Calculated properties

IrCl3* → IrCl2* + Cl* on Ir(111) precovered with 7.8 CH3/nm² (supercell area of 1.03 nm²) was studied in harmonic transition-state theory on RPBE//rev-vdW-DF2 (remark: may be too fast, as any rise to the separated fragments isn't counted), where its log10(reaction probability per collision from the gas) at 300 °C, site blocking by the layer ignored equals -16.2.

Within HSE06-D3(BJ)//r²SCAN+rVV10, the etch step (*Ge)GeF3 + HF(g) → *GeH + GeF4(g) (HF breaking the last Ge-Ge back bond; once the site has reacted with 2 HF) on Ge(111) surface with each topmost Ge atom bonded to one H atom (cell area 1.25 nm²) (remark: r2SCAN+rVV10 missed its lab check on barriers; a barrierless path may exist; may include the relief of strain in an etched pit; other bonds change too) is found to have a backward barrier from the surface-bound products of 0.83 eV.

Within HSE06, interstitial H near the interface of SiO2 on the polar faces of Al0.25Ga0.75N (0.0 Å into the amorphous SiO2 from interface 2, the N face, (000-1), of Al0.25Ga0.75N against SiO2, bonded to 1 O at charge +1, bonded to 1 N at charge -1) (remark: one site in one model; a metastable level; the H stays a proton, with its electrons on the stack's own atoms; its depth differs with its charge; this method missed its lab check; includes rebonding) is found to have an ε_vert(0→+1) − E_VBM(Al0.25Ga0.75N) of 1.50 eV, a structural relaxation energy after vertical charging, q = 0 to q = +1 of 1.70 eV and a mass-weighted distortion ΔQ (+1/0) of 11.9 amu^½ Å.

Within harmonic transition-state theory on optB88-vdW//rev-vdW-DF2, the reaction Ru(EtCp)* + H* → Ru* + EtCpH* on Ru(10-15) (EtCpH: 1-ethylcyclopentadiene) (remark: the same calculation in rev-vdW-DF2 missed its lab check on barriers; an adsorbate's ring lies on the surface, and has nearly left its metal; the saddle is only one stage's, and another may be higher; DFT didn't follow the whole path) is found to have a log10 of the site-normalized forward rate constant in s⁻¹ at unit coverages, 200 °C of -4.5, a log10 of the site-normalized forward rate constant in s⁻¹ at unit coverages, 300 °C of -1.3 and a log10 of the site-normalized forward rate constant in s⁻¹ at unit coverages, 400 °C of 1.0.

Within HSE06, an O atom (bonded to 3 Al at 1.76 to 1.84 Å; 3.4 Å from the defect's centre; 2.3 Å into the amorphous Al2O3 from the interface) at a Ga dangling bond (backed by two As and one O) with added F (charge 0; 0.1 Å into the In0.5Ga0.5As from the interface) in a stack of Al2O3 on cation-terminated In0.5Ga0.5As(001) (remark: one small model of the interface; the alloy is an ordered stand-in) is found to have an IAO partial charge on O in the ground state of -0.91 e.

Within optB88-vdW//rev-vdW-DF2, the reaction NiCp(NO)* → Ni(Cp)* + NO* on Ni/Si-terminated NiSi(111) precovered with 7.8 Ni per nm² (supercell area of 1.16 nm²) (remark: the same calculation in rev-vdW-DF2 missed its lab check on clean surfaces' barriers; it binds differently on the clean surface) is found to have a ΔE_TS relative to the clean surface (gas-phase reference for both) of -0.22 eV.

the reaction CH3CH2I* → CH2CH2I* + H* on Pt(111) was studied in rev-vdW-DF2 (remark: further bonds break past the saddle), where its C–H distance in the transition state, breaking bond equals 1.23 Å, its modulus of the imaginary harmonic frequency of the transition structure on a rigid slab equals 140 cm⁻¹, its Bader charge on the adsorbate in the transition state (net) equals 0.38 e and its change in forward activation energy on including zero-point energy equals -0.13 eV.

A Ga atom (bonded to 5 O at 1.83 to 2.23 Å) in amorphous indium gallium oxide with an atomic In:Ga ratio of 2:1 (quenched sample no. 8, free of defects) was studied in r²SCAN with semicore states (remark: such values missed their lab check; a learned potential made the glass), where its ⁷¹Ga quadrupolar coupling constant C_Q equals 22.5 MHz.

Within HSE06 on r²SCAN geometries, an O atom (bonded to 1 In, 1 Ga and 2 Zn; 2.76 Å from the defect) at an O vacancy with one H 2.9 Å away (charge -1; as H on metal; the missing O was bonded to 1 In, 1 Ga and 2 Zn; the metals nearest to the vacant site are Ga at 1.7 Å, In at 1.9 Å, Zn at 2.2 Å, Zn at 2.3 Å and In at 3.6 Å) in amorphous In-Ga-Zn oxide (In:Ga:Zn = 3:2:1) (remark: such values missed their lab check; a learned potential made the glass; it may ionize in a larger cell; metals trap two of the electrons, and in HSE06 such forms are almost never as stable as charge +1) is found to have an oxygen-17 quadrupolar coupling C_Q of -4.47 MHz.

Within PBEsol at r²SCAN's lattice, an In–Li defect pair (In_Si–Li_i) in Si (charge 0, C3v symmetry, atom: the defect's Li, with 9 Si and 1 In as neighbours) is found to have an Einstein wavenumber ν̃_E in the stiffest direction with the remaining atoms held fixed (supercell of 64 sites, one k-point) of 404 cm⁻¹.

The 13 O atoms (those within 4 Å of the defect) at an O vacancy holding one H (charge -1; as H on metal; the missing O was bonded to 3 In; nearest metals In at 1.8 Å, In at 2.2 Å, In at 2.2 Å, In at 2.9 Å and In at 3.6 Å) in amorphous In-Ga-Zn oxide (In:Ga:Zn = 10:1:1) was studied in r2SCAN (remark: not checked against measurements; a learned potential made the glass; it may ionize in a larger cell; metals trap two of the electrons, and in HSE06 such forms are almost never as stable as charge +1; without the cell's charged background, about 0.2 eV higher per unit of positive charge), where its mean initial-state O 1s core-level shift (CLS) in binding energy vs. the same atoms without the defect equals -0.16 eV.

Within HSE06 ΔSCF on r²SCAN+rVV10 geometries, an F atom (in a molecule with no bond to the surface; bonded to Cl; accepting 2 H bonds from O; one of 2 alike) of intact adsorbed ClF3 on hydroxylated α-Al2O3(0001) (15.3 bridging OH/nm²) (areal coverage of 0.73 per square nanometer) (remark: not checked against measurements; less sure, as electrons probably drifted into a level that the hole pulls down) is found to have a ΔBE F 1s vs. gaseous ClF3 reference (F bonded to Cl, r(F–Cl) 1.71 Å) of -2.92 eV.

Within r²SCAN-D4/SMD//B3LYP-D4, the reaction of aqueous HF with SiH(SiH3)F-H (a cluster model of silicon) that breaks the Si-H bond (explicit solvation by 3 further H2O, 1 mol dm⁻³ etchant, by an associative mechanism) (remark: this method missed its lab check) is found to have a relative Gibbs energy of the pre-reactive complex (25 °C, separated reactants as zero) of 26.8 kJ/mol, a ΔG_IM relative to the sum of the isolated reactants (adduct intermediate, T = 25 °C) of 26.8 kJ/mol, a G(TS2) − G(separated reactants) for the Si–H bond-breaking and H-transfer step at 25 °C of 39.8 kJ/mol and a product-complex free energy at 25 °C, referenced to the free reactants of -64.2 kJ/mol.

The reaction O-Sb(NMe2)2* + H2S → O-Sb(NMe2)(SH)* + HNMe2 (co-reactant's ligand exchange; following O-H* + Sb(NMe2)3 → O-Sb(NMe2)2* + HNMe2; the grafted Sb is bonded to one O of the surface) on α-cristobalite SiO2(101) with 4.9 single Si-OH groups per nm² (1.63 nm² supercell) was studied in transition-state theory on ωB97M-V//r²SCAN+rVV10 with a CCSD(T) cluster correction (remark: r2SCAN+rVV10 missed its lab check on barriers), where its lg(k/s⁻¹), adsorbed state → TS, at 300 °C equals 8.6 and its lg(k/s⁻¹), adsorbed state → TS, at 400 °C equals 9.0.

atomic I adsorbed on Si-terminated NbSi2(10-12) precovered with 3.9 N(CH3)2 per nm² (1.53 nm² cell) was studied in optB88-vdW//rev-vdW-DF2 (remark: the same calculation in rev-vdW-DF2 missed its lab check on clean surfaces), where its chemisorption or physisorption energy (negative if bound) equals -2.48 eV and its change in E_ads with respect to the pristine surface (positive = less strongly bound) equals 0.29 eV.

Within RPBE//r²SCAN+rVV10, the reaction S-H* + AlMe3 → S-AlMe2* + CH4 (first ligand exchange) on zinc-blende ZnS(110), with one H2S for each top Zn, a third of them split into SH and H (1.22 nm² cell) (remark: r2SCAN+rVV10 missed its lab check on barriers; the reference surface relaxed to a lower form) is found to have a ΔE‡ (from the adsorbed state) of 0.33 eV, a transition-state energy relative to the separated reactants of 0.22 eV and a backward barrier from the adsorbed products of 2.02 eV.

An O atom (neighbours Ga at 1.86 Å (which has 4 O), Ga at 1.90 Å (3 O), Ga at 1.92 Å (5 O); 3.07 Å from the defect) at an O vacancy holding one H (charge 0; as H on metal; the missing O was bonded to 3 Ga and 1 Zn; nearest metals Ga at 1.6 Å, Ga at 1.9 Å, Ga at 2.0 Å, Zn at 2.6 Å and Ga at 3.5 Å) in amorphous Ga-Zn oxide (Ga:Zn = 5:1) was studied in r2SCAN (remark: a learned potential made the glass; this form is never the stable one in HSE06), where its s-orbital spin population in the atom's PAW sphere equals 0.007 electrons and its l = 1 projected spin population in the atom's PAW augmentation sphere equals 0.072 electrons.

Within TASK on r²SCAN+rVV10 geometries, Re-substituted 2H-MoSe2 (P63/mmc, 4.17% of Mo replaced, N_Re = 6.7×10²⁰ cm⁻³) (neutral dopants periodically arranged in the layered bulk, cell fixed to the undoped r2SCAN+rVV10 one, spin-orbit interaction omitted) (remark: the same calculation in HSE06 missed its lab check) is found to have a calculated Δ(E_C − E_V) on doping for the host-like band edges of -0.009 eV.

Within rev-vdW-DF2, the band of the Hf-O stretch of OH bonded to Hf and In (mixed with the symmetric In-C stretch of CH3 bonded to In; In-O stretch of OH bonded to Hf and In; one mode per cell) at the reacting site after the step O-H* + InMe3 → O-InMe2* + CH4 on (-111) facet of monoclinic HfO2 hydroxylated to 2.3 terminal and 2.3 bridging OH sites per nm² (1.3 nm² surface cell) (remark: the product may have lower forms) is found to have a mean bond distance of the stretching bonds of 2.125 Å.

Vanadium (V, which isn't a vacancy) on B's site in BN in F-43m (charge -1, spin 3/2, about C3v symmetry) was studied in r²SCAN on HSE06 geometries, where its combined contribution of all boron atoms to the net spin magnetisation equals 0.52 electrons, its combined contribution of all nitrogen atoms to the net spin magnetisation equals 0.36 electrons and its combined contribution of all vanadium atoms to the net spin magnetisation equals 2.13 electrons.

One HF molecule in amorphous GeSe2 (at one cell's bottleneck, centred 2.47 Å from the nearest atom of the undisturbed glass, closest contact H to Se 2.36 Å, at the transition state) was studied in r²SCAN+rVV10 (remark: a learned potential made the glass; what the saddle joins is unconfirmed; the top is approximate, as no saddle converged), where its highest harmonic frequency of the guest (host atoms fixed) equals 3620 cm⁻¹, its 2nd highest harmonic frequency of the guest (host atoms fixed) equals 510 cm⁻¹, its 3rd highest harmonic vibrational wavenumber of the guest in the rigid glass equals 280 cm⁻¹, its guest harm. vib. freq. (4th highest, glass fixed) equals 170 cm⁻¹ and its guest harm. vib. freq. (5th highest, glass fixed) equals 120 cm⁻¹.

Bi substituting for P (Bi_P) in InAl3P4 in P-43m (ordered phase of the alloy) was studied in DD-RSH-CAM, where its zero-phonon transition energy for electron capture by the q = +1 defect equals 2.21 eV, its relaxation energy for electron capture in charge state +1 equals 0.28 eV, its average phonon energy ⟨ħω⟩ for electron trapping at a defect of charge +1 equals 30 meV, its Huang–Rhys factor (lower bound) for electron capture in the +1 charge state equals 9.2, its classical barrier height E_b for radiationless electron capture at defect charge +1 equals 3.41 eV and its photoluminescence peak energy for radiative recombination of a conduction-band electron with the defect in charge state +1 equals 1.94 eV.

gaseous RuMe3 (name: trimethylruthenium) was studied in binary-encounter-Bethe (BEB) theory on G0W0 levels//ωB97X-D3(BJ) (remark: not checked against measurements), where its maximum total EI cross section equals 18.0 Å² and its electron energy at which the ionization cross section peaks equals 68 eV.

the reaction Ti(N(CH3)2)2Cl2* → Ti(N(CH3)2)Cl2* + N(CH3)2* on Si/Ti-terminated C54-TiSi2(131) (axes a < b < c) was studied in harmonic transition-state theory on r²SCAN+rVV10//rev-vdW-DF2 (remark: the same calculation in rev-vdW-DF2 missed its lab check on barriers; it probably has a faster way to split), where its base-10 logarithm of the forward reaction rate constant in s⁻¹ at 200 °C equals 7.7, its base-10 logarithm of the forward reaction rate constant in s⁻¹ at 300 °C equals 8.6, its base-10 logarithm of the forward reaction rate constant in s⁻¹ at 400 °C equals 9.2, its log10 of the reverse rate constant in s⁻¹ at 300 °C, per site at unit coverages equals -1.3 and its log10 of the reactive sticking coefficient at 300 °C equals 0.0.